Calculated properties

Task: estimate the WC result for Na3Bi3ZrS8 [R-3m] (remark: doubtful: it includes the strain energy of another functional's geometry).
Answer: formation energy -0.95 eV/atom

Q: What does DFT (r2SCAN) give for Ti2Si [I4/mcm]?
A: The formation energy is -0.73 eV/atom.

Q: What does PET-OMat-S (machine-learned potential) give for SrLaZn2Si2 [P-3m1]?
A: The formation energy is -0.55 eV/atom.

Q: What does DFT (r2SCAN) give for In3AlSbAs3 [Amm2]?
A: The formation energy is -0.37 eV/atom.

Task: estimate the GAM result for Hf3PtCu2Zn3 [P-62m] (remark: doubtful: it includes the strain energy of another functional's geometry).
Answer: formation energy -0.16 eV/atom

Q: What does DFT (PBEsol) give for BaZn2SiGeO7 [P2_1/m]?
A: The formation energy is -2.22 eV/atom.

Task: estimate the hybrid DFT (HSE06) result for K3ScTa2O9 [P-3m1].
Answer: formation energy -2.41 eV/atom

Q: What does DFT (r2SCAN) give for Ca4RhAu3 [R-3m]?
A: The formation energy is -0.70 eV/atom.

Q: What does DFT-LDA give for Fe2Co5Ni3 [P3m1] (remark: doubtful: it includes the strain energy of another functional's geometry)?
A: The formation energy is 0.03 eV/atom.

Task: estimate the DFT (r2SCAN) result for Na3Ca3Sb2Bi [P-62m].
Answer: formation energy -0.92 eV/atom

Task: estimate the hybrid DFT (HSE06) result for TaV2Si6 [C222] (remark: doubtful: it includes the strain energy of another functional's geometry).
Answer: formation energy -0.51 eV/atom

Q: What does DFT (r2SCAN) give for La3Pd [Cmcm]?
A: The formation energy is -0.42 eV/atom.

Task: estimate the rMS-RPBEl result for Ga4BP5 [R3m] (remark: doubtful: it includes the strain energy of another functional's geometry).
Answer: formation energy -0.26 eV/atom

Q: What does DFT (PBEsol) give for Ti4AuAsN2 [P-6m2]?
A: The formation energy is -1.33 eV/atom.

Task: estimate the PET-OMat-S (machine-learned potential) result for CoNiSi2 [P2_1].
Answer: formation energy -0.52 eV/atom

Task: estimate the hybrid DFT (HSE06) result for CuSiAsS [R3m] (remark: doubtful: it includes the strain energy of another functional's geometry).
Answer: formation energy -0.38 eV/atom

Q: What does DFT (r2SCAN) give for AgAu7CuSn2 [Cm]?
A: The formation energy is -0.03 eV/atom.

Q: What does DFT (PBEsol) give for Sr2CoCuP2 [P-6m2]?
A: The formation energy is -0.77 eV/atom.

Task: estimate the hybrid DFT (HSE06) result for Ta4TiWMo10 [Cmmm].
Answer: formation energy -0.15 eV/atom

Task: estimate the DFT (PBEsol) result for BaPd2Ge [R-3m].
Answer: formation energy -0.65 eV/atom

Task: estimate the hybrid DFT (HSE06) result for Ba2Pt2Al [R-3m] (remark: doubtful: it includes the strain energy of another functional's geometry).
Answer: formation energy -0.87 eV/atom

Q: What does DFT-LDA give for KTlInF7 [Amm2] (remark: doubtful: it includes the strain energy of another functional's geometry)?
A: The formation energy is -2.50 eV/atom.

Task: estimate the DFT-LDA result for BiSeI [P2_1/m] (remark: doubtful: it includes the strain energy of another functional's geometry).
Answer: formation energy -0.55 eV/atom
Experiment gives BiSeI (Pnma) a formation enthalpy of -27.2 kcal/mol (vapour pressure measurement).

Q: What does MS1 give for AgPbSeF [P4/nmm] (remark: doubtful: it includes the strain energy of another functional's geometry)?
A: The formation energy is -0.97 eV/atom.

Task: estimate the DFT (PBEsol) result for Ta6WC7 [C2/m].
Answer: formation energy -0.56 eV/atom

Q: What does MACE-MPA-0 (machine-learned potential) give for CaLa [P4/nmm]?
A: The formation energy is 0.02 eV/atom.

Q: What does DFT (r2SCAN) give for RuPtNi2 [P4/mmm]?
A: The formation energy is 0.03 eV/atom.

Task: estimate the MACE-MPA-0 (machine-learned potential) result for CaSnGe3O9 [C2].
Answer: formation energy -2.05 eV/atom

Q: What does hybrid DFT (HSE06) give for SrBi2S6 [P-31m]?
A: The formation energy is -0.26 eV/atom.

Task: estimate the DFT (r2SCAN) result for CsBrCl2 [P6_3/mmc].
Answer: formation energy -1.25 eV/atom

Task: estimate the SevenNet-0 (machine-learned potential) result for TiNb2Co8Al [Fmm2].
Answer: formation energy -0.27 eV/atom

Q: What does DFT (r2SCAN) give for MgLaNi2P2 [P-3m1]?
A: The formation energy is -0.96 eV/atom.